DFT results

Task: estimate the HISS result for the Mg-Li pair (Mg_Si–Li_i) in alpha-quartz SiO2 (P3221) (net spin 2 μB at charge +1 and 1 μB at charge 0) (remark: the spin is unsure).
Answer: total mass-weighted distortion ΔQ (+1/0) 2.10 amu^½ Å and maximum atomic displacement between charge states +1 and 0 0.17 Å